First-principles data

r2SCAN+rVV10 run on Rh6PdCu [C2/m, no. 12] finished: calculated band gap = 0.00 eV
GGA-PBEsol run on Zn7CuO8 [P4/mmm, no. 123] finished: magnetic moment = 0.03 μB per atom
DFT-LDA run on defect chalcopyrite CdAl2S4 [I-4, no. 82] (remark: doubtful) finished: hole mass (harmonic mean over directions) = 1.922 m_e
GGA-PBEsol run on BaAg2O2 [I4_1/amd, no. 141] finished: calculated smallest direct gap = 1.836 eV